Computed values

VBaI₄ in P2/m / r²SCAN+D3(BJ) / formation energy -1.59 eV per atom
Nb₂SrK₂O₇ in I4/mmm / DFT-PBEsol / average volume per atom 14.2 Å³/atom
Ga₂CdS₂Se₂ in P1 / evGW0@r²SCAN / calculated bandgap energy 3.14 eV [measured: Ga2CdS2Se2 (phase not stated): band gap = 2.67 eV (300 K, direct, absorption)]
Al5NPAs3 in Imm2 / TASK / hole effective mass mh* harmonically averaged over directions 0.364 mₑ
CaCu4As2 in P42/mnm / DFT-PBEsol / average volume per atom 15.1 Å³/atom
C4H10N4O2 in P21/c / HSE06+D3 / calculated bandgap energy 5.82 eV
GaIrSrO₆ in P312 / DFT-HSE06 (remark: doubtful) / calculated bandgap energy 0.67 eV
MgSnPbSe₃ in Imm2 / DFT-PBEsol (remark: doubtful: the gap is so narrow that the bands may be inverted) / hole effective mass mh* harmonically averaged over directions 0.169 mₑ
Pd₂ZrO₆ in P-31m / DFT-PBEsol (remark: doubtful) / electron band mass 0.80 mₑ
Al₂In₃P₅ in R3m / DFT-PBEsol / absorption index k at 193 nm 2.591
TaCu in Pm-3m / DFT-HSE06 (remark: doubtful) / avg. Fermi velocity vF 3.802 10⁵ m/s
Mn₃CoFe₂ in P2/m, pressure: 4 GPa / DFT-PBEsol / total magnetic moment per atom 0.00 μB/atom